DFT results

SiGe [P3m1], +3.6% biaxial strain in the (0001) plane, other dimensions held by GGA-PBEsol => E(ε) − E(0) 33.02 meV atom⁻¹, mean biaxial stress (tension positive) 6.319 GPa
TaNbN2 [P-3m1], biaxially strained by +2.4% in the (0001) plane by PET-OMAD-S (machine-learned potential) => E(ε) − E(0) 20.43 meV atom⁻¹, mean biaxial stress (tension positive) 12.56 GPa
B2NP [Cm], -1.2% [001] uniaxial strain by GFN1-xTB (tight binding) => E(ε) − E(0) 1.673 meV atom⁻¹, uniaxial stress σ (positive in tension) -4.476 GPa
theta-CuGa2, +1.5% strain along the [110] axis, no transverse cell relaxation by CHGNet 0.3.0 (machine-learned potential) => E(ε) − E(0) 0.827 meV atom⁻¹, uniaxial stress σ (positive in tension) 0.942 GPa